Computed values

monoclinic HfO2 [P21/c], interstitial N next to interstitial N, in its lowest form at each charge by r2SCAN meta-GGA (remark: not checked against measurements) => transition level ε(2+/0) measured from the VBM 0.96 eV, ∂(ε(+2/0) − E_VBM)/∂P -10 meV/GPa, pressure coefficient of EC − ε(+2/0) 15 meV/GPa
a-InGaZnO (In:Ga:Zn = 5:1:6) with one O atom replaced by N, O site with Ga–O = 1.84 Å and In–O = 2.06, 2.16 Å before defect formation by HSE06 hybrid DFT (remark: a learned potential made the glass; not checked against measurements, and a related check on crystals missed; one site in one model) => transition level ε(+/−) measured from the VBM 1.32 eV
ferroelectric orthorhombic ZrO2, boron at the oxygen position (BO), Wyckoff 4a site, coordinated by 4 Zr and 3 O, mean neighbour distance 2.35 Å by r2SCAN with HSE06 band edges (remark: the host's gap may be too narrow) => transition level ε(3+/+) measured from the VBM 3.79 eV, transition level ε(3+/+) measured down from the CBM 1.71 eV
Re on Mo's site beside O on S's site in free-standing monolayer 2H-MoS2 by dielectric-dependent range-separated hybrid r2SCAN (remark: such values missed their lab check) => transition level ε(+/0) measured from the VBM 1.79 eV, transition level ε(+/0) measured down from the CBM 0.96 eV, Fermi-level position of the +1/0 charge-state transition, with the vacuum level as zero -4.87 eV